First-principles data

## uncovered TiN(100) vs. amorphous Si$_3$N$_4$ functionalized with NH$_2$ at 4.3/nm² and NH at 4.3/nm², initial uptake of tricarbonyl(trimethylenemethane)ruthenium after the inhibitor acetic acid (100 Pa; a full layer wherever it stays), precursor supplied at 10 Pa
transition-state theory on r²SCAN+rVV10 (no better than guessing on published processes) results
remark: this method missed its lab check on sticking probabilities; first steps on ideal surfaces, not a film's selectivity; one patch of a glass that a learned potential made; the slab has a lower form; this approach missed its lab check on selectivity; uptake on Si3N4 is rough; uptake on TiN(100) may be too low
log10 of the uptake rate on TiN(100) over that on Si3N4 (150 °C): -19.5
log10 of the uptake rate on TiN(100) over that on Si3N4 (250 °C): -16.2
log10 of the uptake rate on TiN(100) over that on Si3N4 (350 °C): -13.9